{"formula": "BaLa₂In₂O₇", "sg": "P4₂/mnm, no. 136", "case": "V_O defect, Wyckoff 8j, x = 0.31, y = 0.31, z = 0.29", "xc": "r²SCAN with HSE06 band edges", "remark": "further charges may be stable", "spectral width of the emission at T = 300 K (h⁺ capture, initial q = +1) [eV]": 0.55}
{"formula": "Li₈TaNb₇O₂₄", "sg": "R3, no. 146", "case": "N_O defect, 9b site (0.15, 0.67, 0.72)", "xc": "r²SCAN with HSE06 band edges", "300 K emission peak width (FWHM) for capture of a CBM electron by the 0 charge state [eV]": 0.72}